DFT (r2SCAN) gives an O atom (bonded to 1 In, 1 Ga and 1 Zn; 3.26 Å from the defect) at an O vacancy (charge 0; the missing O was bonded to 2 In and 1 Zn; nearest metals Zn at 1.7 Å, In at 1.9 Å, In at 2.4 Å, Zn at 2.9 Å and Zn at 3.1 Å) in InGaZnO₄ (amorphous, quench rate = 270 K/ps) (remark: such values missed their lab check; a learned potential made the glass) a quadrupole coupling C_Q of ¹⁷O of 5.89 MHz and a field-gradient asymmetry η of 0.31.